DFT results

[r2SCAN with the RPA's correction] orthorhombic MgGeN2 in Pna21, #33, neutral magnesium vacancy defect: energy of a vacancy of Mg with the RPA's correction = 7.44 eV